{"formula": "Na2SrS2", "sg": "P-3m1", "xc": "PET-MAD-S 1.6 (machine-learned potential)", "lowest optical phonon at the zone centre (negative if imaginary) [cm⁻¹]": 126.4, "mean lattice thermal conductivity at 300 K [W/(m K)]": 4.285, "lattice thermal conductivity across the c axis at 300 K [W/(m K)]": 4.716, "lattice thermal conductivity along the c axis at 300 K [W/(m K)]": 3.423, "mean lattice thermal conductivity at 300 K with a single isotope of each element [W/(m K)]": 4.298}
{"formula": "Fe₂MnRh", "sg": "I4/mmm", "xc": "MACE-MPA-0 (machine-learned potential)", "lowest optical phonon at the zone centre (negative if imaginary) [cm⁻¹]": 150.3}
{"formula": "Hg₂S₃Te₂Zn₃", "sg": "R3m", "case": "cell parameters taken from Cd₂Zn₃S₃Te₂", "xc": "GGA-PBEsol", "lowest optical phonon at the zone centre (negative if imaginary) [cm⁻¹]": 15.07}
{"formula": "AsIn₄NP₂", "sg": "R3m", "case": "P = 6 GPa", "xc": "CHGNet 0.3.0 (machine-learned potential)", "remark": "doubtful: it relaxed to a cell whose proportions differ from the given one's by over 8%", "lowest optical phonon at the zone centre (negative if imaginary) [cm⁻¹]": -28.97}
{"formula": "LuAlNb2O8", "sg": "Cm", "xc": "GGA-PBEsol", "lowest optical phonon at the zone centre (negative if imaginary) [cm⁻¹]": 83.10, "mean electronic relative permittivity": 4.365, "long-wavelength refractive index (mean over directions)": 2.089}
{"formula": "PtAu5", "sg": "C2/m", "case": "at 8 GPa", "xc": "EAM (force field)", "lowest optical phonon at the zone centre (negative if imaginary) [cm⁻¹]": 55.53}
{"formula": "AlFe₂Zr₂", "sg": "Immm", "case": "+3% [100] uniaxial strain, lateral dimensions fixed", "xc": "GGA-PBEsol", "lowest optical phonon at the zone centre (negative if imaginary) [cm⁻¹]": 129.3}
{"formula": "alpha-NbPd₃", "case": "(110)-plane biaxial strain: -1%", "xc": "r²SCAN", "lowest optical phonon at the zone centre (negative if imaginary) [cm⁻¹]": 147.5}
{"formula": "Al₂As₃In₂Sb", "sg": "P4̄m2", "case": "+1.5% [001] uniaxial strain", "xc": "r²SCAN", "lowest optical phonon at the zone centre (negative if imaginary) [cm⁻¹]": 39.84}
{"formula": "AsK₃O₉Ta₂", "sg": "P3̄m1", "xc": "MACE-MPA-0 (machine-learned potential)", "lowest optical phonon at the zone centre (negative if imaginary) [cm⁻¹]": 140.8}
{"formula": "cobalt metal", "sg": "R3̄m", "xc": "GGA-PBEsol", "lowest optical phonon at the zone centre (negative if imaginary) [cm⁻¹]": 136.8}
{"formula": "Hf₃O₈Pb", "sg": "P4̄3m", "xc": "r²SCAN", "lowest optical phonon at the zone centre (negative if imaginary) [cm⁻¹]": -66.22, "mean electronic relative permittivity": 5.273, "long-wavelength refractive index (mean over directions)": 2.296, "birefringence (extraordinary less ordinary index)": 0.000}
{"formula": "CuInGeTe3Se", "sg": "P1", "xc": "GGA-PBEsol", "lowest optical phonon at the zone centre (negative if imaginary) [cm⁻¹]": 53.79}
{"formula": "Ge₇Si", "sg": "P4̄m2", "xc": "GGA-PBEsol", "lowest optical phonon at the zone centre (negative if imaginary) [cm⁻¹]": 67.80}
{"formula": "SrSnN2", "sg": "I-42d", "xc": "r²SCAN", "lowest optical phonon at the zone centre (negative if imaginary) [cm⁻¹]": 112.2}
{"formula": "LaNiZnSi", "sg": "R3m", "xc": "GGA-PBEsol", "lowest optical phonon at the zone centre (negative if imaginary) [cm⁻¹]": 117.0, "resistivity from phonons at 300 K (in the basal plane) [μΩ cm]": 36.08, "resistivity from phonons at 300 K (along c) [μΩ cm]": 88.22, "electron-phonon coupling constant λ": 0.704, "electrons' mean free path at 300 K [nm]": 4.189}